DFT results

| formula | symmetry | functional | remark | CBM effective mass [m₀] |
|---|---|---|---|---|
| CsKS | F4̄3m, cubic | r²SCAN | - | 0.37 |
| HgTeSeS | C2/m, monoclinic | rVV10 | doubtful: the gap is so narrow that the bands may be inverted | 0.35 |
| CaB₂Se₄ | Cccm, orthorhombic | r²SCAN | - | 0.49 |
| In2Ga5As7 | R3m | HSE | - | 0.04 |
| Li2AuCl | Fm-3m | r²SCAN | - | 0.26 |
| ZnTiN2 | P3m1 | HLE17 | - | 2.31 |
| AgGaSTe | I2₁2₁2₁, orthorhombic | r2SCAN+D3(BJ)-ATM | - | 0.14 |
| Ti₃Pt₃Sn₂Si | P3m1, trigonal | GGA-PBEsol | - | 0.59 |